Calculated properties

Formula	Symmetry	Functional	Result
KCdAs3O6	P3	r2SCAN, static, by perturbation theory	powder's static d 11.03 pm/V; static d for like polarisations in the best direction 16.04 pm/V
PdAs2	C2/c	DFT (r2SCAN)	magnetic moment 0.00 μB per atom
KMgH3	Pm-3m	HSE06+D3	formation energy -0.38 eV per atom
thallium oxychloride	R-3m	hybrid DFT (HSE06)	computed band gap 1.91 eV
Bi2Se3	Immm	r2SCAN, of the electrons alone, at long wavelengths	birefringence 1.819; refractive index 4.688
ThPd2Ge2	I4/mmm	DFT (r2SCAN)	density 10.35 g/cm³; energy above competing phases -52 meV/atom; cohesive energy 5.21 eV/atom; states at Fermi level 0.41 per eV per atom
Sc3NiC4	Immm	BEEF-vdW	volume 11.3 Å³ per atom
SbOF	P41	r2SCAN+rVV10	density 5.16 g/cm³; cohesive energy 4.07 eV/atom
Li2HfAs2	P-3m1	DFT (r2SCAN)	density 6.19 g/cm³; energy above competing phases -40 meV/atom; cohesive energy 4.04 eV/atom; states at Fermi level 0.04 per eV per atom
LiAgTe	Pnma	hybrid DFT (HSE06)	computed least direct gap 1.38 eV
Na2Ti(BO3)2	R-3	DFT (r2SCAN)	formation energy -2.69 eV per atom
In5N3	P3m1	r2SCAN+rVV10	density 6.98 g/cm³; cohesive energy 3.52 eV/atom; states at Fermi level 0.176 per eV per atom
HfNb4SnC4	R3m	PBEsol, quasi-harmonic to first order	mean linear thermal expansion at 300 K by PBEsol 5.8 10⁻⁶/K; mean linear thermal expansion from 300 to 1000 K by PBEsol 6.7 10⁻⁶/K; mean Grüneisen parameter at 300 K by PBEsol 1.59
rubidium carbonate	P21/c	r2SCAN+rVV10	magnetic moment 0.00 μB per atom
RbCuO	Cmcm	r2SCAN+rVV10	static dielectric constant 7.9
silver zinc phosphate	I-4	PBEsol, for one domain at 0 K	size of the longitudinal piezoelectric coefficient d along c 0.0 pC/N